With HSE06 on r2SCAN geometries, we obtain for a Ga atom (bonded to 4 O; 3.94 Å from the defect) at interstitial H (charge -1; as a hydroxyl; nearest metals Zn at 2.4 Å, Zn at 2.4 Å, Ga at 2.7 Å, In at 3.0 Å and Zn at 3.4 Å) in low-density amorphous InGaZnO4 (5.24 g/cm³) (remark: such values missed their lab check; a learned potential made the glass; metals trap two of the electrons, and in HSE06 such forms are almost never as stable as charge +1; includes a lasting rearrangement of the glass; the sign means little, as η is near 1) a ⁷¹Ga quadrupolar coupling constant C_Q of -20.4 MHz.

Calculations on a Ga atom (bonded to 4 O at 1.83 to 1.92 Å) in a-In–Ga–Zn–O with cation ratio In:Ga:Zn = 2:1:2 (non-defective cell, melt-quench realization 3) with r2SCAN with semicore states (remark: such values missed their lab check; a learned potential made the glass; the sign means little, as η is near 1) yield a ⁷¹Ga quadrupolar coupling constant C_Q of -17.0 MHz.

Calculations on a Ga atom (bonded to 4 O at 1.84 to 1.90 Å) (the higher in coupling of 2 such) in a-In–Ga–Zn–O with cation ratio In:Ga:Zn = 3:2:1 (non-defective cell, melt-quench realization 2) with LAK on r2SCAN geometries (remark: such values missed their lab check; a learned potential made the glass) yield a ⁷¹Ga quadrupolar coupling constant C_Q of 23.5 MHz.

Calculations on a Ga atom (bonded to 3 O and 1 H; to 4 O without the defect; 1.72 Å from the defect) at an O vacancy holding one H (charge +1; as H on metal; the missing O was bonded to 2 Ga and 1 Zn; nearest metals Ga at 2.0 Å, Ga at 2.0 Å, Zn at 2.9 Å, Ga at 3.2 Å and Ga at 3.3 Å) in a-In–Ga–Zn–O with cation ratio In:Ga:Zn = 1:3:2 with LAK on r2SCAN geometries (remark: such values missed their lab check; a learned potential made the glass) yield a ⁷¹Ga quadrupolar coupling constant C_Q of 23.8 MHz.

Calculations on a Ga atom (bonded to 4 O; 3.34 Å from the defect) at interstitial H (charge -1; as a hydroxyl; nearest metals In at 2.7 Å, In at 2.7 Å, Ga at 2.9 Å, In at 3.0 Å and In at 3.0 Å) in non-crystalline In-Ga oxide of metal composition In:Ga = 1:1 with HSE06 on r2SCAN geometries (remark: such values missed their lab check; a learned potential made the glass; metals trap two of the electrons, and in HSE06 such forms are almost never as stable as charge +1) yield a ⁷¹Ga quadrupolar coupling constant C_Q of -17.0 MHz.

Calculations on a Ga atom (with a share of the trapped electrons; neighbours O at 1.88, 1.96 and 1.99 Å; nearest metal Ga at 2.41 Å; 1.9 Å from the defect) at an O vacancy holding one H (charge -1; as H on metal; the missing O was bonded to 3 Ga; nearest metals Ga at 1.7 Å, Ga at 1.9 Å, Ga at 2.3 Å, Ga at 3.4 Å and Ga at 3.6 Å) in Ga2O3 with an amorphous structure with LAK on r2SCAN geometries (remark: such values missed their lab check; a learned potential made the glass; metals trap two of the electrons, and in HSE06 such forms are almost never as stable as charge +1; the sign means little, as η is near 1) yield a ⁷¹Ga quadrupolar coupling constant C_Q of -31.3 MHz and an electric-field-gradient (EFG) asymmetry η of 0.90.

Calculations on a Ga atom (bonded to 4 O at 1.85 to 1.89 Å) in a-In–Ga–Zn–O with cation ratio In:Ga:Zn = 5:1:6 (non-defective cell, melt-quench realization 3) with HSE06 on r2SCAN geometries (remark: such values missed their lab check; a learned potential made the glass) yield a ⁷¹Ga quadrupolar coupling constant C_Q of 23.2 MHz.

With HSE06 on r2SCAN geometries, we obtain for a Ga atom (bonded to 4 O at 1.81 to 1.92 Å) in non-crystalline Ga-Zn oxide of metal composition Ga:Zn = 5:1 (non-defective cell, melt-quench realization 2) (remark: such values missed their lab check; a learned potential made the glass; the sign means little, as η is near 1) a ⁷¹Ga quadrupolar coupling constant C_Q of 15.2 MHz.

Calculations on a Ga atom (bonded to 5 O; 2.38 Å from the defect) at an O vacancy (charge +2; the missing O was bonded to 4 In; nearest metals In at 2.4 Å, Ga at 2.4 Å, In at 2.6 Å, In at 2.7 Å and In at 2.7 Å) in amorphous In-Ga-Zn oxide (In:Ga:Zn = 3:1:1) with HSE06 on r2SCAN geometries (remark: such values missed their lab check; a learned potential made the glass; the structure isn't a minimum in HSE06) yield a ⁷¹Ga quadrupolar coupling constant C_Q of 10.8 MHz.

Calculations on a Ga atom (bonded to 4 O at 1.80 to 1.90 Å) in non-crystalline Ga-Zn oxide of metal composition Ga:Zn = 2:1 (non-defective cell, melt-quench realization 2) with LAK on r2SCAN geometries (remark: such values missed their lab check; a learned potential made the glass) yield a ⁷¹Ga quadrupolar coupling constant C_Q of -16.1 MHz.

Calculations on a Ga atom (bonded to 4 O; 3.86 Å from the defect) at an O vacancy holding one H (charge -1; as H on metal; the missing O was bonded to 3 Ga; nearest metals Ga at 1.6 Å, In at 1.8 Å, Ga at 2.1 Å, Ga at 3.1 Å and Ga at 3.4 Å) in amorphous In-Ga oxide (In:Ga = 1:5) with r2SCAN meta-GGA (remark: such values missed their lab check; a learned potential made the glass; metals trap two of the electrons, and in HSE06 such forms are almost never as stable as charge +1) yield a ⁷¹Ga quadrupolar coupling constant C_Q of 6.9 MHz and an electric-field-gradient (EFG) asymmetry η of 0.44.

Calculations on a Ga atom (bonded to 4 O; 2.84 Å from the defect) at an O vacancy (charge 0; the missing O was bonded to 2 In and 1 Ga; nearest metals In at 1.6 Å, In at 1.8 Å, In at 2.7 Å, Ga at 2.8 Å and Ga at 3.4 Å) in a-In–Ga–Zn–O with cation ratio In:Ga:Zn = 2:1:1 with HSE06 on r2SCAN geometries (remark: such values missed their lab check; a learned potential made the glass) yield a ⁷¹Ga quadrupolar coupling constant C_Q of 32.2 MHz.